First-principles data

With r²SCAN, we obtain for substitutional aluminum on the indium site next to substitutional silicon on the indium site (Al(In)–Si(In)) in bixbyite indium(III) oxide (Ia-3, no. 206) (charge +1, C1 symmetry, local vibrational mode: the 7th highest of 8 found about its light atoms, mostly of atoms other than the defect's Si and Al, in a phonon gap) (remark: the structure may be metastable in r2SCAN; the defect has a further local mode, which wasn't calculated) a normalized kinetic energy distribution (KED) weight in the mode for a neighboring O atom 1.96 Å away from the defect's Al of 0.09, a mode kinetic energy fraction on the defect Al of 0.07, a mode KE fraction on one nearby O of 0.07, a normalized kinetic energy distribution (KED) weight in the mode for a neighboring O atom 1.70 Å away from the defect's Si of 0.05, a normalized kinetic energy distribution (KED) weight in the mode for a neighboring O atom 1.97 Å away from the defect's Al of 0.05 and a normalized kinetic energy distribution (KED) weight in the mode for a neighboring O atom 1.95 Å away from the defect's Al of 0.04.
Calculations on an O atom (neighbours Ga at 1.88 Å (which has 5 O), Ga at 2.01 Å (5 O), Ga at 2.03 Å (5 O), Zn at 2.18 Å (5 O)) in amorphous multicomponent oxide with In, Ga and Zn cations in a mole ratio of 1:3:2 (quenched structure 7, no defects, broadening of 1 eV, energy axis shifted so the ZnO peak matches experiment) with r²SCAN with half a core hole (remark: such values missed their lab check; a learned potential made the glass) yield an O K-edge XANES onset energy at σ = 0.25 Mb of 532.85 eV, a centroid energy of the O K-edge absorption spectrum between 528 and 548 eV of 539.44 eV, a X-ray absorption peak energy Ep (O K edge, 1st of 2 peaks) of 534.7 eV and an energy position of oxygen K-edge XANES peak 2 of 2 of 541.6 eV.
Calculations on substitutional lanthanum on the hafnium site next to substitutional nitrogen on the oxygen site (La(Hf)–N(O)) in zircon-type hafnium silicate (charge 0, Cs symmetry, local vibrational mode: the only one, mainly a stretch of Si-N, in a phonon gap) with r²SCAN (remark: its lab check passed, but had no case like this) yield a harmonic wavenumber shift Δν for ¹⁵N-for-¹⁴N substitution at the defect's nitrogen atom of -21.0 1/cm and a Δω_harm (²⁸Si→³⁰Si, one Si at 1.76 Å from defect N) of -5.8 1/cm.
Calculations on the reaction Ru(CH2CHCH2)2(cod)* + O* → Ru(CH2CHCH2)(cod)* + CH2CHCH2O* on Ru(0001) precovered with 7.5 O per nm² (1.59 nm² cell, cod: 1,5-cyclooctadiene) with harmonic transition-state theory on RPBE//rev-vdW-DF2 (remark: the barrier may be too high, as the path starts above the reactants' lowest state; only an estimate, as no saddle converged; may be too fast, as any rise to the separated fragments isn't counted) yield a base-10 logarithm of the per-site forward rate constant in s⁻¹ at 200 °C and unit coverages of -8.6, a base-10 logarithm of the per-site forward rate constant in s⁻¹ at 300 °C and unit coverages of -4.8 and a base-10 logarithm of the per-site forward rate constant in s⁻¹ at 400 °C and unit coverages of -2.2.
With HSE06, we obtain for interstitial H in a non-crystalline In-Sn-Zn mixed oxide (In:Sn:Zn = 1:1:1 by moles of metal) (remark: a learned potential made the glass; not checked against measurements; some of its traps are shallow in r2SCAN, and may ionise in a larger cell) a s.d. over sites of ΔE(hydride → OH next to two trapped electrons) for q = -1 of 0.73 eV.
With ωB97M-V/SMD//B3LYP-D4, we obtain for the aqueous cleavage of the Ga-N bond of GaF2(H2O)-NHGa(OH)2(H2O) (a cluster model of GaN) by OH⁻ (3 further explicit waters, etchant at 1 mol/L, hydrolysis) (remark: this method missed its lab check; the change with temperature is unreliable; the metal has fewer neighbors than in many solids, so may react far more easily than its film; the metal may hold too few waters; ωB97M-V's barriers on metals are below measured ones; forms with a further bridge, which can be much lower, were left out) an overall free-energy barrier ΔG‡ (80 °C, largest climb from the reactants or any earlier minimum) of 52.6 kJ/mol and a decadic logarithm of the Eyring–Polanyi rate per bond in s⁻¹ at 80 °C with etchant at 1 mol dm⁻³ of 5.1.
With HSE06, we obtain for substitutional titanium on the zirconium site next to interstitial oxygen (Ti(Zr)–O(i)) in monoclinic zirconium dioxide (charge +1, spin 1/2, about C1 symmetry, nucleus: O with 1 O at 1.35 Å, 1 Ti at 2.11 Å and 2 Zr at 2.37 to 2.42 Å, 1.35 Å from the atom with the most spin) an isotropic part of the ¹⁷O hyperfine tensor of -26.4 MHz, a uniaxial hyperfine constant b of the oxygen-17 nucleus (A∥ = a + 2b) of -46.1 MHz, a ¹⁷O NQCC of -14.8 MHz, a quadrupolar asymmetry parameter ηQ of 0.35, a N↑ − N↓ in the atom's Voronoi cell of 0.240 electrons and a s-projected spin magnetization within the atom's PAW sphere of 0.004 electrons.
With r²SCAN ΔSCF on r²SCAN+rVV10 geometries, we obtain for an N atom (in a molecule with no bond to the surface; bonded to H, C and Si; donating an H bond to O) of intact adsorbed SiH2(NHtBu)2 on hydroxylated α-Al2O3(0001), with 15.3 bridging OH per nm² (coverage 0.73 per nm²) (remark: its lab check passed, but had no case like this) a N 1s BE (vs. E_vac of the adsorbate-free surface, one-point calibration to experiment) of 402.44 eV.
With transition-state theory on RPBE//r²SCAN+rVV10, we obtain for the reaction O-SiH(NMe2)2* + H2O → O-SiH(NMe2)(OH)* + HNMe2 (co-reactant's ligand exchange; following O-H* + SiH(NMe2)3 → O-SiH(NMe2)2* + HNMe2; the grafted Si is bonded to one O of the surface) on amorphous InGaZnO4 with 6.9 OH per nm² (1.16 nm² cell) (remark: r2SCAN+rVV10 missed its lab check on barriers; a higher saddle may lie on the way; one patch of a glass that a learned potential made; this method's largest rise lies between other states) a decadic logarithm of the unimolecular rate constant (s⁻¹) for reaction of the adsorbed complex at 300 °C of 11.9 and a decadic logarithm of the unimolecular rate constant (s⁻¹) for reaction of the adsorbed complex at 400 °C of 12.0.
Calculations on the transition state of the gas-phase reaction MoH2Cp2 + Si(OCH3)(OSiH3)3 → MoH(OSi(OSiH3)3)Cp2 + CH4 (singlet path, step 2 of 2; second reactant: a molecular model of a methoxy group; surface modeled: silica) with ωB97X-D3(BJ) yield an imaginary-mode wavenumber (magnitude) of 174 1/cm, a Mo–C distance for the extra bond between the two reactants of 2.95 angstrom, a Mo-C Mayer bond order (extra bond between the reactants) of 0.23 and an overall charge on the first reactant's atoms by Hirshfeld (stockholder) partitioning of 0.72 e.
Calculations on the band of the O-H stretch of hydrogen-bonded OH bonded to Hf and Si (one mode per cell) at the reacting site before the step O-HfI3* + NH3 → O-HfI2(NH2)* + HI (earlier: HfI4 binds at O-H and loses I as HI) on α-cristobalite SiO2(101) with a single-silanol density of 4.9 nm⁻² (supercell cross-section 1.6 nm²) with r²SCAN+rVV10 yield a bond length averaged over the stretching bonds of 0.980 angstrom, an interatomic force constant along the bond axis, from the Cartesian Hessian of 41.9 eV/Å² and a hydrogen-bonding distance r(H···O) of 2.10 angstrom.
With HSE06 ΔSCF on r²SCAN+rVV10 geometries, we obtain for a C atom (in C10H29N5Ta; bonded to 3 H and N; C-N 1.46 Å; one of 7 alike) of reacted Ta(NMe2)5 (split into C8H23N4Ta (on N and Si), H (on N) and C2H6N (on Si)) on clean β-Si3N4(0001) slab (0.67 nm⁻² coverage) (remark: not checked against measurements; the surface is metastable, as it has a lower form; other products may be lower) a C 1s core-level shift referenced to C with 3 H neighbours and one N neighbour in Ta(NMe2)5 vapour of 0.86 eV.
With DD-r²SCAN, we obtain for substitutional zirconium on the hafnium site next to substitutional zirconium on the hafnium site (Zr(Hf)–Zr(Hf)) in monoclinic hafnia (M_tot = 0 μ_B at q = 0, M_tot = 1 μ_B at q = -1) (remark: from an extrapolated curve; such values missed their lab check) an E_rel (q = -1, from the q = 0 geometry) of 0.75 eV and a Huang–Rhys S of the final charge state -1 after a vertical transition at the geometry of charge state 0 of 17.
Calculations on crystalline GaAlAs2 (P-4m2) with 3.4×10²⁰ cm⁻³ of Zn impurities at 3.12% Al-site occupancy (ordered alloy phase, periodic dopants in the neutral charge state, undoped r2SCAN lattice vectors, spin-orbit effects omitted) with r²SCAN (remark: the same calculation in HSE06 missed its lab check) yield an upward shift of the absorption onset energy of 0.118 eV, a hole effective mass from the plasma frequency of 0.485 mₑ and a ħω_p of 0.986 eV.
Calculations on substitutional rhodium on the gallium site (Rh(Ga)) in ordered Ga0.75Al0.25P (P-43m, no. 215) (alloy with an ordered atomic arrangement) with HSE06 (remark: less sure for a partly filled d or f shell; a charge may not be stable) yield a (1−/2−) level relative to the valence band maximum of 2.02 eV and a (1−/2−) level's depth below the conduction band minimum of 0.26 eV.
Calculations on interstitial oxygen near the GeO2/Ge(001) heterointerface (3.8 Å into the Ge from interface 1, bonded to 2 Ge at charge 0, Fermi level at the VBM of Ge, against O2 molecules) with r²SCAN (remark: one site in one model; not converged with the cell's size; not checked against measurements) yield a ΔHf (q = 0) of -1.83 eV.
Calculations on a Ga atom (with a share of the trapped electrons; neighbours O at 1.87, 1.96 and 2.21 Å; nearest metal In at 2.68 Å; 1.25 Å from the defect) at an O vacancy (charge 0; the missing O was bonded to 1 In and 2 Ga; nearest metals Ga at 1.2 Å, In at 2.2 Å, Ga at 2.6 Å, Ga at 2.8 Å and Ga at 3.5 Å) in amorphous In-Ga oxide (In:Ga = 1:2) with LAK ΔSCF on r²SCAN geometries (remark: not checked against measurements; a learned potential made the glass) yield a Ga 2p core-level shift (CLS) from the mean Ga binding energy in the pristine film of -0.52 eV.
With r²SCAN, we obtain for an O atom (bonded to 2 Ga and 1 Zn; 2.85 Å from the defect) at an O vacancy (charge +2; the missing O was bonded to 1 In and 3 Ga; nearest metals In at 2.0 Å, Ga at 2.3 Å, Ga at 2.3 Å, Ga at 2.6 Å and Ga at 3.4 Å) in amorphous multicomponent oxide with In, Ga and Zn cations in a mole ratio of 1:2:1 (remark: such values missed their lab check; a learned potential made the glass; includes a lasting rearrangement of the glass) a ¹⁷O quadrupolar coupling constant C_Q of 5.51 MHz and a ηQ of 0.46.
Calculations on an N atom (bonded to 2 C and Si; one of 2 alike) of intact adsorbed SiH2(NMe2)2 on (2×2) phase of fcc-site O on Ir(111) at 1/4 ML coverage (0.98 nm⁻² coverage) with r²SCAN ΔSCF on r²SCAN+rVV10 geometries (remark: not checked against measurements; at best metastable, as a reacted form is lower) yield a core-level N 1s binding-energy shift (relative to N bonded to 2 C and Si in gaseous SiH2(NMe2)2, after adding the adsorbate-free surface's work function) of 0.19 eV, an initial-state part of the N 1s shift (relative to N bonded to 2 C and Si in gaseous SiH2(NMe2)2, after adding the adsorbate-free surface's work function) of 2.15 eV and a final-state (screening) part of the N 1s shift (relative to N bonded to 2 C and Si in gaseous SiH2(NMe2)2, after adding the adsorbate-free surface's work function) of -1.96 eV.
With r²SCAN+rVV10, we obtain for the etch step (*Ge)(*Si)(*SiH)Ge(OH) + H2O(g) + H2O(g) → (*Ge)(*SiH)Ge(OH)2 + *SiH + H2O(g) (H2O breaking the Ge-Si back bond, with a second H2O as the proton's relay) on hydrogen-passivated Si0.5Ge0.5(100)-2×1 surface with a single H bonded to every dimer atom (initial Ge coordination: O 1.81, Si 2.40, Si 2.48, Ge 2.45 Å, 2.40 Å bond broken, cell area 1.22 nm²) (remark: one random arrangement of the alloy) a zero-point energy correction to the barrier relative to the adsorbed reactant of -0.17 eV, a ZPE(TS) − ZPE(separated reactants) of 0.03 eV, a zero-point correction ΔE_ZPE to the adsorption energy of the co-adsorbed reactant pair of 0.19 eV and a ΔE_ZPE (separated reactants → separated products) of 0.01 eV.
With LAK on r²SCAN geometries, we obtain for an O atom (bonded to 1 In and 2 Ga at 1.89 to 2.08 Å) in amorphous multicomponent oxide with In, Ga and Zn cations in a mole ratio of 3:2:1 (defect-free, melt-quenched sample 6) (remark: such values missed their lab check; a learned potential made the glass) a ¹⁷O quadrupolar coupling constant C_Q of 5.04 MHz.
With PBEsol ΔSCF on r²SCAN+rVV10 geometries, we obtain for a C atom (bonded to H and 2 C) of intact adsorbed hexafluoroacetylacetone (enol) on hydroxylated wurtzite ZnO(0001), with 5.6 bridging OH per nm² (coverage 0.92 per nm²) (remark: its lab check passed, but had no case like this; the slab has an unscreened polarization field; the slab's own field lowers the top's lines by roughly 0.2 eV against the substrate's; a bond of the surface opens) a C 1s BE (vs. E_vac of the adsorbate-free surface, one-point calibration to experiment) of 287.43 eV.
Calculations on gaseous BMe3 (name: trimethylborane) with G0W0@ωB97X-D3(BJ)//ωB97X-D3(BJ) yield a binding energy of the occupied level numbered 1 from the HOMO, degenerate sets counted once of 11.2 eV, a binding energy of the occupied level numbered 2 from the HOMO, degenerate sets counted once of 13.3 eV, a binding energy of the occupied level numbered 3 from the HOMO, degenerate sets counted once of 13.6 eV, a binding energy of the occupied level numbered 4 from the HOMO, degenerate sets counted once of 14.6 eV and a binding energy of the occupied level numbered 5 from the HOMO, degenerate sets counted once of 15.3 eV.
Calculations on the reaction OH(surface) + HF(g) → F(surface) + H2O(g) on SrO-terminated tetragonal SrTiO3(001), hydroxylated and reconstructed, with bridging OH (two Sr each) and lattice OH, and F in place of 0.8 OH per nm² (1.21 nm^2 surface supercell) with (RPA+rSE)@PBEsol//r²SCAN+rVV10 (remark: not checked against measurements; rSE may overbind here) yield a mean ΔE_rxn from zero up to this coverage of -0.82 eV.